| Formula | Space group | Functional | Remark | Pugh's ratio B/G | Speed of sound (longitudinal) [km s⁻¹] | Transverse elastic wave velocity v$_{t}$ [km s⁻¹] | Mean sound velocity v$_{m}$ [km s⁻¹] | Debye temperature (Θ$_{D}$) [K] | κ$_{min}$ [W m-1 K-1] |
|---|---|---|---|---|---|---|---|---|---|
| NdS2 | P21/c | r2SCAN | - | 1.86 | 5.14 | 2.88 | 3.21 | 340 | 0.77 |
| Bi$_{4}$O$_{5}$Br$_{2}$ | P2$_{1}$, no. 4 | r2SCAN | - | 1.64 | 2.88 | 1.67 | 1.85 | 202 | 0.46 |
| YCo$_{2}$AlC | Cmcm, no. 63 | r2SCAN | metallic, and in good metals electrons carry most of the heat | 1.93 | 6.47 | 3.58 | 3.99 | 498 | 1.3 |
| Ti4NbTe8 | C2/m | r2SCAN+rVV10 | metallic, and in good metals electrons carry most of the heat | 1.67 | 3.81 | 2.20 | 2.44 | 245 | 0.52 |
| ZrPd$_{6}$Au$_{5}$ | Cmmm, no. 65 | r2SCAN | metallic, and in good metals electrons carry most of the heat | 3.48 | 4.02 | 1.83 | 2.06 | 242 | 0.66 |
| Ba3Hf2O7 | I4/mmm | r2SCAN | - | 1.81 | 5.51 | 3.11 | 3.46 | 410 | 1.0 |
| La4IrAu2 | C2/m | r2SCAN | metallic, and in good metals electrons carry most of the heat | 3.20 | 2.73 | 1.28 | 1.44 | 137 | 0.30 |
| MgAuO$_{2}$ | Cmmm, no. 65 | r2SCAN | - | 2.52 | 5.10 | 2.60 | 2.91 | 379 | 1.1 |
| La3Al2VO9 | C2/m | r2SCAN+U | - | 1.75 | 7.41 | 4.22 | 4.69 | 624 | 1.8 |
| VMn$_{5}$Si$_{2}$ | R$\bar{3}$m, no. 166 | r2SCAN | metallic, and in good metals electrons carry most of the heat | 1.77 | 7.50 | 4.26 | 4.73 | 630 | 1.8 |
| La$_{4}$Zn$_{3}$Si$_{5}$ | P$\bar{6}$m2, no. 187 | r2SCAN | metallic, and in good metals electrons carry most of the heat | 1.40 | 5.37 | 3.25 | 3.59 | 380 | 0.83 |
| TiRhSn | Cm, no. 8 | r2SCAN | - | 2.34 | 5.21 | 2.72 | 3.04 | 342 | 0.85 |
| Sm$_{2}$Zn$_{6}$Ge$_{3}$ | P$\bar{6}$2m, no. 189 | r2SCAN | metallic, and in good metals electrons carry most of the heat | 1.50 | 4.69 | 2.78 | 3.08 | 349 | 0.82 |
| Ti2PbC | P63/mmc | r2SCAN | metallic, and in good metals electrons carry most of the heat | 1.60 | 5.31 | 3.10 | 3.44 | 410 | 1.0 |
| AgMnO$_{3}$ | P$\bar{1}$, no. 2 | r2SCAN+U | - | 2.74 | 5.92 | 2.93 | 3.29 | 438 | 1.3 |
| CaCdPb | P-62m | r2SCAN | metallic, and in good metals electrons carry most of the heat | 1.76 | 3.25 | 1.85 | 2.06 | 202 | 0.42 |